{"compound": "tetragonal rutile SnO2", "system": "substitutional Cd impurity at the Sn site (Cd(Sn)), charge +1, spin 3/2, about C1 symmetry, nucleus: Sn with 6 O at 2.01 to 2.11 Å, 2.11 Å from the atom with the most spin, mean of 2 alike", "method": "DD-PBE0 on HSE06 geometries", "remark": "the isotropic part lacks core polarization", "isotropic ¹¹⁹Sn hyperfine coupling a [MHz]": 84.8, "axial ¹¹⁹Sn hyperfine coupling b (A∥ = a + 2b) [MHz]": 1.69}